Simulation summary

formula	system	functional	remark	peak energy of the proposed reaction pathway with respect to the separately adsorbed reactants [eV]
reaction Mo(CH2CHCH2)Cp(CO)2* + O* → Mo(CH2CHCH2)Cp(CO)* + CO2* on Mo(110) precovered with 9.1 O per nm²	1.75 nm² cell	rev-vdW-DF2	this method missed its lab check on clean surfaces' barriers; the barrier may be too high, as the path starts above the reactants' lowest state; a lower path, on which other bonds change too, may exist; no saddle, and the path may rise further	1.81
the reaction H2* + Cl* → HCl* + H* on Sc/Si-terminated ScSi(010) (axes c < a < b)	-	r2SCAN+rVV10//rev-vdW-DF2	the same calculation in rev-vdW-DF2 missed its lab check; freeing the products takes more than this barrier; probably too high; no saddle, and the path may rise further; a reactant or product has no intact minimum	2.05
the reaction HI* + O* → OH* + I* on Al-terminated D023-ZrAl3(110)	-	optB88-vdW//rev-vdW-DF2	the same calculation in rev-vdW-DF2 missed its lab check; no saddle was found on the path	0.09
conversion of adsorbed acac and HI into adsorbed Hacac and I on Cu(111)	Hacac: acetylacetone (enol), acac: acetylacetonate	RPBE//rev-vdW-DF2	no saddle, as the path falls straight to the products	0.36